Calculated properties

Compound  Symmetry  System  Method  Remark  Result
Al3Hf  I4/mmm  interstitial N next to a vacancy of Al, vacancy on the 4d Al site, in a hole beside the vacant site, D022 structure  r2SCAN  not checked against measurements  defect formation energy relative to the lowest-energy N site at the Al-rich limit where a native defect becomes spontaneous 2.01 eV; defect formation energy relative to the lowest-energy N site at the Hf-rich limit where a native defect becomes spontaneous 1.20 eV; formation energy relative to the most stable N site, at the midpoint of the chemical potential range 1.61 eV
substitutional P at the Se site in a freestanding 2H-WSe2 monolayer under a tensile biaxial strain of 2%  -  -  r2SCAN+rVV10  not checked against measurements  formation energy when neutral (from black P and solid Se) 1.44 eV
Ga-site vacancy close to the interface of Si3N4 on the polar Al0.25Ga0.75N faces  -  interface 1: metal-face Al0.25Ga0.75N(0001)/Si3N4, 3.2 Å into Al0.25Ga0.75N  HSE06  one site in one model; a metastable level; a broken-symmetry spin state; this method missed its lab check  trap energy E_T − E_V for the +1/0 transition, with respect to the Al0.25Ga0.75N valence band 0.92 eV
fourth transition state in the aqueous cleavage of the Si-O bond of Si(OSiH3)F2-OSiH3 (a cluster model of SiO2) by water  -  2 further explicit waters, in pure water, associative path; at this point: Si-O breaks  B3LYP-D4/C-PCM  -  Si-O bond distance (bond to the leaving group) 2.274 angstrom; imag. freq. (abs. value) 150 cm^-1
the aqueous cleavage of the Si-Si bond of Si(SiH3)(OH)2-SiH3 (a cluster model of silicon) by OH⁻  -  6 further explicit waters, etchant at 1 mol/L, associative path  ωB97M-V/C-PCM//B3LYP-D4  this method missed its lab check  relative Gibbs energy of the pre-reactive complex (25 °C, separated reactants as zero) -25.7 kJ mol⁻¹; relative Gibbs free energy of TS1 (Si-O bond forming and 2 H transfers, 25 °C, separated reactants set to zero) 27.2 kJ mol⁻¹; ΔG(INT1, adduct) at 25 °C relative to separated reactants -1.2 kJ mol⁻¹; Gibbs energy change from the separated reactants to transition state 2 (Si–Si bond scission) at 25 °C 7.9 kJ mol⁻¹; relative free energy of the bond-cleaved second intermediate bearing a new group on its center (25 °C, sum of isolated reactants set to zero) -27.5 kJ mol⁻¹; ΔG(TS3, H transfer) vs. separated reactants at 25 °C -24.0 kJ mol⁻¹
TiTaN2  I41/amd, #141  Rh diffusing by the vacancy mechanism, atomically ordered alloy, impurity substituting for nitrogen and paired with a vacant nitrogen site  r2SCAN  -  q_Bader(Rh) at the transition state -1.25 e; transition-state rhodium magnetic moment 0 μB; saddle-point relaxation volume 17.0 Å3; minimum Rh-N distance at the transition state 2.11 angstrom; minimum Rh-Ti distance at the transition state 2.29 angstrom; minimum Rh-Ta distance at the transition state 2.39 angstrom
Mo2C  Pbcn, #60  Re diffusing by the vacancy mechanism, Mo-site substitution plus Mo vacancy, a < c < b cell convention  r2SCAN  -  Bader charge of Re in the lowest-energy configuration 0.38 e; local magnetic moment on Re in the most stable configuration 0 μB; relaxation volume in the lowest-energy state -5.5 Å3; minimum Re-C distance in the ground state 2.05 angstrom
amorphous mixed oxide of indium, gallium and zinc in the atomic proportions 1:1:2  -  O atom (bonded to 2 In and 2 Zn; 2.59 Å from the defect) at interstitial H (charge -1; as a hydroxyl; nearest metals Zn at 2.5 Å, Zn at 2.6 Å, Zn at 2.6 Å, Zn at 2.6 Å and In at 2.7 Å)  LAK on r2SCAN geometries  such values missed their lab check; a learned potential made the glass; it may ionize in a larger cell; metals trap two of the electrons, and in HSE06 such forms are almost never as stable as charge +1; includes a lasting rearrangement of the glass  ¹⁷O quadrupole coupling constant (C_Q) 1.38 MHz
aqueous PO(OH)2-OPO(OH)2 + HF reaction (P–O cleavage, cluster model of phosphosilicate glass)  -  1 M etchant, 3 more waters treated explicitly, associative channel, distinct from the lowest-lying path found  ωB97M-V/SMD//B3LYP-D4  this method missed its lab check; rough, as a constrained structure stands in for a saddle  activation free energy at 25 °C (largest rise from the reactants or any earlier minimum) 88.9 kJ mol⁻¹
a shorted capacitor of wurtzite Zn0.67Mg0.33O (0001) between Al-ended IrAl(001) electrodes  -  8 cation planes thick, ordered alloy with zigzag chains of the rarer cation, CsCl-type IrAl strained to fit the film, single domain  r2SCAN+rVV10  not checked against measurements; the electrode is strained by up to 6.2%; an interface reacted  out-of-plane strain at the film centre with respect to bulk constrained to the same in-plane lattice 0.3 %
reaction Ru(cymene)(tmm)* → Ru(cyclo[C(C(CH3)2)CHCHC(CH3)CHCH])(tmm)* + H* on Ru(0001) precovered with 7.5 CO per nm²  -  1.59 nm² cell, cymene: p-cymene, tmm: trimethylenemethane  RPBE//rev-vdW-DF2  the barrier may be far too high, as the path may not begin at the reactant's lowest pose; any barrier to entering the layer is left out  saddle-point energy with respect to the gaseous reactant 3.96 eV
SiH3SiH2* on Co/Si-terminated CoSi(100) precovered with 3.4 CO/nm²  -  slab cell with a surface area of 1.17 nm²  RPBE//rev-vdW-DF2  the same calculation in rev-vdW-DF2 missed its lab check on clean surfaces  formation energy referenced to gas-phase SiH4 and H2 -1.50 eV; adsorption energy penalty vs. the clean surface (positive = weaker binding) 0.01 eV
lateral N diffusion within the coincidence-lattice interface of Ir(111) on Ti-terminated TiN(111)  -  16:13 lattice match, 13.9° rotation, strains of 0.8% and 0.8% in TiN  r2SCAN  this method missed its lab check; an idealized interface  segregation energy relative to the most stable site in bulk Ir (negative = favourable) -2.58 eV
coherently strained Si0.5Ge0.5 on (001) silicon  -  Ge atom (bonded to 1 H at 1.68 Å, 1 Si at 2.37 Å and 2 Ge at 2.40 to 2.41 Å; bonded to the added H; 7.5 Å into the Si0.5Ge0.5 from the other interface) at interstitial H (charge +1; 8.2 Å into the Si0.5Ge0.5 from the interface) in a stack  HSE06  one small model of the interface  IAO atomic charge of germanium in the electronic ground state 0.18 e
oxidation of the Si–Ge bond in SiH3-GeH3 (a cluster model of SiGe) by aqueous H2O2 in the presence of HCl  -  one-step oxidation mechanism, with 3 additional explicit waters, etchant as a preformed complex at 1 M  ωB97M-V/C-PCM//B3LYP-D4  this method missed its lab check; the change with temperature is unreliable; ωB97M-V's barriers for Ge and SiGe are far above those from measured etch rates  log10 of the Eyring rate constant per bond (s⁻¹) at 80 °C and 1 M preassociated etchant -8.2
rutile SnO2  P42/mnm  Ga on Sn's site next to Nb on Sn's site, charge +1, spin 1/2, about Cs symmetry, nucleus: Ga with 5 O at 1.91 to 2.17 Å, part of the defect, 2.17 Å from the atom with the most spin  r2SCAN on HSE06 geometries  -  nuclear quadrupole coupling constant (NQCC) of gallium-69 25.3 MHz; local spin population from Voronoi analysis -0.008 electrons